Computed values

Co3Si [Pm-3m], (111) surface, 11.9 Å film by GGA-PBEsol → total magnetic moment per atom 0.31 μB/atom
TaO [Pm-3m], (110) slab, 15.8 Å thick film by HSE (remark: doubtful: it includes the strain energy of another functional's geometry) → surface energy σ 2.94 J/m^2
Sr4HfCoO8 [Cmmm], neutral Sr vacancy (site 1 of 2), 28-atom cell by HISS → calculated largest gap near EF 1.862 eV, calculated occupied-unoccupied gap 1.862 eV, total magnetization of the cell 4 μB, highest spin magnetic moment among all atomic sites 1.169 μB
Cd2KF5 [Immm], (100) slab, 5.2 Å thick film by r²SCAN+D3(BJ)-ATM → surface energy σ 0.75 J/m^2
La6P3As2Bi [P-1], neutral As self-interstitial, 36-site supercell by GGA-PBEsol → calculated occupied-unoccupied gap 0.000 eV
AlB2-type YB2 by r²SCAN → density of states within about 0.4 eV of the Fermi energy 0.295 states/eV per atom
In2Co3O8 [C2/m], (110) slab, 4.9 Å thick film by PET-OMat-S (machine-learned potential) → surface energy σ 0.98 J/m^2
In2GeO [Fdd2] by MS2 → calculated bandgap energy 0.00 eV
NpSeO5, N-on-O substitution (site 3 of 3) in a sheet, 5% N substitution by HSEsol (remark: doubtful) → valence band maximum below the vacuum level 7.79 eV
BaSe2O5 [C2/c], 2D sheet, thickness of 2 layers by r²SCAN+D3(BJ) → cleavage energy 0.37 J/m^2
Ca5Ir3O12 [P-62m], P substituting for O (5-fold site), 1 in 24 by BLYP (remark: doubtful: it includes the strain energy of another functional's geometry) → substitution energy E_sub 5.42 eV
AlFe3Sc2 [P6_3/mmc], Zr-on-Sc substitution, 1/12 substitution by GGA-PBEsol → substitution energy E_sub -0.24 eV
InAu2 [Cmc2_1] by GGA-PBEsol (remark: without LO-TO splitting) → highest Γ-point phonon frequency 151 cm-1
Mo6V [C2/m] by MACE-MPA-0 (machine-learned potential) → mean atomic volume 15.4 Å3/atom
Hg4Mg2S2Te3Se [Cm] by GGA-PBEsol → calculated density 6.456 g/cm³, mean nearest-neighbour distance 2.633 Å, a 22.61 Å, b-axis length 4.387 Å, lattice constant c 7.568 Å, β angle of the conventional unit cell 109.4 degrees
Ti2Ni2Ag [P4/mbm], Zr substituting for Ti, 1 in 12 by LDA → density of states within about 0.4 eV of the Fermi energy 0.890 states/eV per atom
Bi2Se3 [R-3c], Sb substituting for Bi, 1 in 12 by HSE → calculated largest gap near EF 1.082 eV, calculated occupied-unoccupied gap 1.082 eV [measured: undoped Bi2Se3 (tetradymite, R-3m): band gap 0.27 eV (298 K)]
La2Pd4AuAl3 [P-4m2], neutral Al-on-La antisite, 40-atom cell, from the pure elements by HSE (remark: doubtful: it includes the strain energy of another functional's geometry) → E_f 2.31 eV
Zn2Ca3Ge4 [C2/m] by PET-OMAD-S (machine-learned potential) → E_form -0.54 eV/atom
YLaO2 [R-3m], Sc-on-Y substitution, 1/7 substitution by HSE12 → calculated occupied-unoccupied gap 0.043 eV
PdRhFe2 [P4/mmm] by r²SCAN+rVV10 → density of states within about 0.4 eV of the Fermi energy 0.611 states/eV per atom, highest spin magnetic moment among all atomic sites 3.386 μB
Fr2Na3LiP2 [Pm] by PET-MAD-S 1.6 (machine-learned potential) → mean atomic volume 30.6 Å3/atom
LaTeO4F [C2/m], (010) slab, 7.6 Å thick film by SevenNet-0 (machine-learned potential) → surface energy σ 0.28 J/m^2
MgPb2S2Se [P3m1], neutral Pb vacancy (next to 3 S and 3 Se), 24-atom cell, from the pure elements by GGA-PBEsol → E_f 2.34 eV
inverse Heusler Mn2CoGe [F-43m], (110) surface, 4.0 Å film by vdW-DF-cx → E_vac − EF 4.12 eV
GeSi7 [P1], Sb-on-Si substitution (site 6 of 14), 1/28 substitution by r²SCAN → substitution energy E_sub 1.03 eV
Zr2B [R3m] by vdW-DF3-opt1 (remark: doubtful: it includes the strain energy of another functional's geometry) → E_form -0.47 eV/atom
Cs3ZnH5 [I4/mcm] by r²SCAN → a 8.247 Å, lattice constant c 12.21 Å
MgSrH4 [Cmc2_1], K-on-Sr substitution, 12.5% K substitution by HSE → calculated largest gap near EF 3.526 eV, calculated occupied-unoccupied gap 0.000 eV
Ni4LaCaGe2 [P-6m2], (11-20) slab, 6.1 Å thick film by r²SCAN+rVV10 (remark: doubtful: it includes the strain energy of another functional's geometry) → surface energy σ 1.56 J/m^2
CuLuO3 [R-3c] by HSE → calculated bandgap energy 0.00 eV
Al2TeSeS3 [Cm] by v2-sregTM → average electron effective mass 0.28 m_e